{"compound": "(001)-oriented Si with an otherwise Cl-saturated 2×1 surface reconstruction", "system": "reaction SnH4(g) → SnH3* + H* (dissociative adsorption) at the two atoms of one dimer (bare Si and bare Si), cell area 2.36 nm²", "method": "r²SCAN+rVV10", "Sn-Si distance at the transition state (a bond that the reaction forms) [Å]": 3.35, "H-Si distance at the transition state (a bond that the reaction forms) [Å]": 1.60, "Sn-H distance at the transition state (a bond that the reaction breaks) [Å]": 1.95}
{"compound": "Be-doped InAs (F-43m, 6.25% of In sites substituted, 1.1×10²¹ cm⁻³)", "system": "periodic impurity array (q = 0), undoped r2SCAN+rVV10 latt. params., w/o SOC", "method": "LAK on r²SCAN geometries", "remark": "the same calculation in HSE06 missed its lab check", "calculated change in the band gap (undoped host with as many holes in jellium) [eV]": 0.009, "rise of the absorption edge (undoped host with as many holes in jellium) [eV]": 0.541, "optical effective mass (undoped host with as many holes in jellium) [m_e]": 0.521, "unscreened plasma energy (undoped host with as many holes in jellium) [eV]": 1.72}
{"compound": "isolated Ir adatom on strained Rh(111) (in-plane εxx = εyy = −3%)", "method": "transition-state theory on PBEsol", "remark": "not checked against measurements; functionals disagree on its spin", "rate per path of hopping in the easiest direction (25 °C) [s⁻¹]": 3e+08, "rate per path of hopping in the easiest direction (100 °C) [s⁻¹]": 1.7e+09, "rate per path of hopping in the easiest direction (250 °C) [s⁻¹]": 1.3e+10, "rate per path of hopping in the easiest direction (400 °C) [s⁻¹]": 3.9e+10}
{"compound": "amorphous phase of Si3N4", "system": "reaction Si-N + H2S → Si-SH + H-N of one molecule with one Si-N bond, one bond chosen as representative, 1.74 Å long, coordination 4 N at the attacked Si and 3 Si at the leaving N, angles to the bond at that N 109° and 130°", "method": "r²SCAN+rVV10", "remark": "a learned potential made the glass; other bonds change too", "zero-point correction to the energy of the molecule beside the bond before it reacts (relative to the free gas and the empty glass) [eV]": 0.21}
{"compound": "zinc-blende GeSi", "system": "interstitial N atom (N_i)", "method": "r²SCAN", "remark": "the spin is unsure; a lower state may be missing", "unpaired electrons (charge +1)": 0.0, "unpaired electrons (charge 0)": 1, "unpaired electrons (charge -1)": 0.0, "local moment on the N atom (charge 0, in its PAW sphere) [μB]": 0.03}
{"compound": "gas-phase reaction e + WCl4(NH2) → NH2⁺ + WCl4 + 2e", "method": "ωB97M-V//ωB97X-D3(BJ)", "remark": "not checked against measurements", "thermochemical threshold energy at 0 K [eV]": 14.15}
{"compound": "Pca2₁ HfO2 with 3.12% Mg on cation sites, compensated by vacancies on 1.56% of O sites", "system": "film orientation (001), biaxial strain -3%, one Hf31MgO63 SQS, switching path: uniform, via tetragonal", "method": "r²SCAN", "remark": "the same calculation in r2SCAN+rVV10 missed its lab check; real films switch at far lower fields", "intrinsic coercive field from the path's steepest slope (forward) [MV/cm]": 17.6, "intrinsic coercive field from the path's steepest slope (backward) [MV/cm]": 15.5}
{"compound": "an isolated pair of neutral Cd and Pt atoms", "system": "lowest electronic state found, spin-unrestricted", "method": "scalar-relativistic Hartree-Fock", "remark": "unlike r2SCAN's", "net number of unpaired spins (1.2 Å apart)": 2, "net number of unpaired spins (2.2 Å apart)": 2, "net number of unpaired spins (2.4 Å apart)": 2}
{"compound": "amorphous InGaZnO4 with a low mass density of 5.24 g cm⁻³", "system": "In atom (neighbours O at 2.10, 2.14, 2.16, 2.18 and 2.18 Å; nearest metal Ga at 3.36 Å; 3.1 Å from the defect) at interstitial H (charge 0; as H on metal; nearest metals In at 2.3 Å, Ga at 3.1 Å, In at 3.1 Å, Zn at 3.2 Å and In at 3.2 Å)", "method": "LAK on r²SCAN geometries", "remark": "a learned potential made the glass; this form is never the stable one in HSE06", "net s spin on the atom (in its PAW sphere) [electrons]": -0.002, "net p spin on the atom (in its PAW sphere) [electrons]": -0.002, "net d spin on the atom (in its PAW sphere) [electrons]": 0.000}
{"compound": "La+Ta co-substituted HfO2 with the tetragonal P42/nmc structure (cation-site fractions: 12.5% La, 12.5% Ta)", "system": "zero stress, one Hf24La4Ta4O64 special quasirandom structure (SQS)", "method": "LDA", "remark": "not checked against measurements; the tetragonal cell is distorted, and is tetragonal only on average", "mean optical permittivity": 5.27}
{"compound": "α-cristobalite SiO2(101) terminated by 4.9 non-geminal single silanol groups per nm²", "system": "reaction O-GaMe2* + H2O → O-GaMe(OH)* + CH4 (co-reactant's ligand exchange; following O-H* + GaMe3 → O-GaMe2* + CH4; the grafted Ga is bonded to one O and one OH of the surface), 1.63 nm² supercell", "method": "transition-state theory on rev-vdW-DF2//r²SCAN+rVV10", "remark": "r2SCAN+rVV10 missed its lab check on barriers", "log10 of the rate constant of crossing the barrier in s⁻¹ (from the adsorbed state, 300 °C)": 2.7, "log10 of the rate constant of crossing the barrier in s⁻¹ (from the adsorbed state, 400 °C)": 4.0}
{"compound": "monoclinic ZrO2", "space_group": "P21/c, No. 14", "system": "Cr substitutional on Zr (Cr_Zr), spin state with total moment 3 μB for defect charge -1 and 4 μB for defect charge -2", "method": "r²SCAN", "remark": "from an extrapolated curve; such values missed their lab check", "relaxation energy (charge -2, from the geometry of charge -1) [eV]": 0.88}